DFT results

- 4H-SiC, Sc_Si, at the k site of Si, total magnetic moment 1 μ_B for q = 0 and 0 μ_B for q = -1: HISS + one-dimensional multiphonon theory with HSE06 coupling (remark: from an extrapolated curve; near or past the s-wave limit, so it only shows fast capture; such values missed their lab check badly, and real capture can be far faster) σ_p(T = 300 K) for direct multiphonon capture of a hole at a defect of charge -1 1e-13 cm²
- vapor-phase elimination of atomic Cl from SiCl3(NSi2H6) to give SiCl2(NSi2H6): CCSD(T)//ωB97X-D3(BJ) (remark: not checked against measurements) ΔE_diss(0 K) 4.78 eV
- Ga + Bi system (two neutral atoms in free space), positive sign corresponds to δ+ on Bi, lowest electronic state obtained: scalar-relativistic r²SCAN μ(R = 0.8 Å) -1.45 D, μ(R = 0.9 Å) -0.96 D, μ(R = 1 Å) -0.06 D, μ(R = 1.1 Å) 0.24 D, μ(R = 1.2 Å) 0.22 D, μ(R = 1.3 Å) 0.07 D
- Al3Sc(1 1 1) surface [Pm-3m, #221], L12 structure, 16.5 Å slab, relaxed in the 1×1 cell, cut between atomic planes 2.36 Å apart, with Al and Sc outermost on both sides, for the Al atom 2.44 Å below the outermost atom: r2SCAN meta-GGA outward displacement from the ideal bulk position 0.03 Å, lateral displacement relative to the bulk-terminated position 0.03 Å, QTAIM atomic charge -0.47 e, shortest aluminum-scandium distance 2.838 Å
- polar o-phase (Pca21) ZrO2 (010) film with 6 layers of metal ions and vacuum on both sides, polar axis along c, 3 H2O adsorbed on each surface per 27 Å² cell: one-shot HSE06 on r²SCAN+rVV10 orbitals and geometries (remark: this method missed its lab check; some molecules are loosely bound and turn easily; sensitive to the arrangement of H; the k-mesh can miss a band edge) average bulk-referenced IP of the two surfaces 7.11 eV
- interstitial F in amorphous In-Ga-Zn oxide (In:Ga:Zn = 2:1:2), mean over sites, Fermi level at the conduction band minimum, against ½F2: HISS (remark: a learned potential made the glass; not checked against measurements) energy of formation for charge state -1 -3.50 eV
- asymmetric 55.9° tilt grain boundary about [110], (-1 1 11)/(-7 7 5) in bcc Mo: r2SCAN meta-GGA site-to-nucleus distance of the largest interstitial site 2.20 Å
- polar Pca2₁ orthorhombic Hf0.25Zr0.75O2, unstressed, disorder represented by a single Zr24Hf8O64 quasirandom cell: HSE06 hybrid DFT (remark: not checked against measurements) Hill average of the bulk modulus, K_H 213 GPa, G_H 112 GPa
- gas-phase dissociation SiH3(OtBu) → SiH3 + OtBu: PBE0-D3(BJ)//ωB97X-D3(BJ) (remark: not checked against measurements) ΔE_diss(0 K) 4.47 eV
- c-In2O3, nearest-neighbor O_i–O_i pair, charge +1, spin 1/2, about C1 symmetry, nucleus: O with 1 O at 1.33 Å and 2 In at 2.23 to 2.28 Å, 1.33 Å from the atom with the most spin: HSE06 hybrid DFT integrated p spin density inside the atomic PAW sphere 0.290 electrons
- beta-Si3N4 (0001) (clean surface), surface N atom (bonded to H and 2 Si; 0.4 Å below the adsorbate-free surface's top heavy atom) beside reacted SiMe3(NMe2) (split into C4H11NSi (on N and Si), H (on N) and CH3 (on Si)), adsorbate coverage of 0.67 per nm²: r²SCAN+rVV10 (remark: the surface is metastable, as it has a lower form; other products may be lower) internuclear distance of the nitrogen-hydrogen bond 1.01 Å, shortest N–Si bond length 1.68 Å, distance from N to its farthest bonded Si neighbor 1.73 Å
- gas-phase ligand exchange Cu(Me-amd) + SiH3N(CH3)2 → Cu(N(CH3)2) + SiH3N(C(CH3)(NCH3))(CH3), Me-amd: N,N'-dimethylacetamidinate: transition-state theory with Eckart tunneling on PBE0-D3(BJ)//ωB97X-D3(BJ) (remark: not checked against measurements; in ωB97M-V at 300 °C it's limited by the products' separation, so only an upper bound; overstated, as the saddle lies below the reactants) log10 k at 100 °C (high-pressure limit, k in cm³ molecule⁻¹ s⁻¹) -19.4, log10 k at 200 °C (high-pressure limit, k in cm³ molecule⁻¹ s⁻¹) -17.3, log10 k at 300 °C (high-pressure limit, k in cm³ molecule⁻¹ s⁻¹) -16.0, log10 k at 400 °C (high-pressure limit, k in cm³ molecule⁻¹ s⁻¹) -15.1
- Lu3Ge4 [Cmcm, #63], r2SCAN-relaxed structure, a < b < c: PBEsol + Boltzmann transport with a constant mean free path (remark: not checked against measurements) Δρ_⊥/ρ_0 (orbital, averaged over three axes, Bλ = 100 T·nm) 2.0 %, Δρ_⊥/ρ_0 (orbital, averaged over three axes, Bλ = 1000 T·nm) 44 %, orbital magnetoresistance with field parallel to current (average of three axes, B times mean free path = 100 T nm) 0.84 %, orbital magnetoresistance with field parallel to current (average of three axes, B times mean free path = 1000 T nm) 13 %
- InGaZnO4 in a low-density amorphous state at 5.24 g/cm³, O atom (bonded to 2 In, 1 Ga and 1 Zn; 3.39 Å from the defect) at interstitial H (charge -1; as a hydroxyl; nearest metals Zn at 2.7 Å, In at 2.7 Å, Ga at 3.0 Å, Ga at 3.1 Å and In at 3.2 Å): r2SCAN meta-GGA (remark: such values missed their lab check; a learned potential made the glass; metals trap two of the electrons, and in HSE06 such forms are almost never as stable as charge +1; includes a lasting rearrangement of the glass) ¹⁷O quadrupolar coupling constant C_Q -2.08 MHz, η_Q 0.66
- SiMe3(NEt2) adsorbed on bare Cu2O(111), coverage 0.81 per nm², intact: r²SCAN+rVV10 (remark: the surface is metastable, as it has a lower form) slab deformation energy 0.74 eV, adsorbate contribution to the deformation energy 0.42 eV, interaction energy of the deformed adsorbate and surface -2.75 eV, nonlocal dispersion contribution to the adsorption energy -0.66 eV
- α-cristobalite SiO2(101) with a single-silanol density of 4.9 nm⁻², band of the Si-O stretch of OH bonded to Si (mixed with the motion of the slab's own bonds; the 3rd highest in wavenumber of 3 such; one mode per cell) at the reacting site after the step O-H* + Si(nPr)(OMe)3 → O-Si(nPr)(OMe)2* + MeOH, cell area 1.6 nm²: rev-vdW-DF2 (remark: such values missed their lab check in r2SCAN+rVV10; the product may have lower forms) ν̃_harm 879 cm-1
- CH3C(C)C(CH)CH3* + O* → CH3C(C)C(C)CH3* + OH* on Ru(10-11): RPBE//rev-vdW-DF2 (remark: not checked against measurements) ΔE_rxn (species adsorbed separately) 0.13 eV
- Si, nearest-neighbor Zn_Si–In_Si pair, charge -1, atom: In with 3 Si at 2.52 Å and 1 Zn at 2.85 Å, part of the defect: r²SCAN ΔSCF (remark: such values missed their lab check, which had only other elements; one k-point can split like atoms by about 0.3 eV; less sure, as charge may have moved towards the hole) In 3d core-level binding energy shift relative to substitutional In on the Si site in charge state -1 0.70 eV, final-state contribution to the In 3d core-level shift relative to In on the Si site in charge state -1 0.00 eV
- a-In–Ga–Zn–O with cation ratio In:Ga:Zn = 1:3:2, O atom (bonded to 1 In, 1 Ga and 1 Zn at 1.81 to 2.11 Å) (the lower in coupling of 2 such), non-defective cell, melt-quench realization 7: HSE06 on r²SCAN geometries (remark: such values missed their lab check; a learned potential made the glass) ¹⁷O quadrupolar coupling constant C_Q 5.52 MHz
- the aqueous cleavage of the Si-H bond of Si(GeH3)(SiH3)(OH)-H (a cluster model of SiGe) by HF2⁻, 3 further explicit waters, etchant at 1 mol/L, associative path: LC-ωPBE-D3(BJ)/SMD//B3LYP-D4 (remark: this method missed its lab check) G(reactant complex) − G(separated reactants) at 25 °C 21.3 kJ/mol, relative Gibbs energy of TS1 (Si-F formation, 25 °C, separated reactants taken as zero) 55.7 kJ/mol, G_rel of the intermediate (adduct, 25 °C, separated reactants as reference) 39.2 kJ/mol, G_rel of the second TS (Si–H bond rupture with H transfer, 25 °C, zero at the isolated reactants) 61.0 kJ/mol, free energy of the product complex with respect to the isolated reactants at 25 °C -57.1 kJ/mol
- gaseous C2H5, name: ethyl radical: binary-encounter-Bethe (BEB) theory on Hartree-Fock orbitals with an ωB97M-V threshold (remark: not checked against measurements) electron energy at the peak of the ionisation cross section 74 eV
- polar o-phase (Pca21) Hf0.5Zr0.5O2 (111) film with 5 layers of metal ions and vacuum on both sides, polar c axis, layer-by-layer Hf/Zr ordering, coverage of 1 H2O on each face with 1 H⁺ relocated from the positive to the negative face, both per 45 Å²: r²SCAN+rVV10 (remark: not checked against measurements; sensitive to the arrangement of H; the k-mesh can miss a band edge) electron affinity (EA) based on the bulk conduction band edge, on the face with positive polarisation charge 2.42 eV, bulk-referenced electron affinity (negative polarization face) 1.74 eV
- Hf adatom on free-standing monolayer 2H-MoS2: HSE06 hybrid DFT (remark: the same atoms are lower as another defect; the spin is unsure; such sites, shapes and spins missed their lab check) total magnetic moment (spin only) in charge state +1 3 Bohr magnetons
- α-As2Se3, P_i: r²SCAN+rVV10 Bader charge of the P atom in charge state +3 0.44 e, Bader charge of the P atom in charge state +1 0.19 e, Bader charge of the P atom in charge state 0 0.01 e, Bader charge of the P atom in charge state -1 -0.09 e, Bader charge of the P atom in charge state -3 0.00 e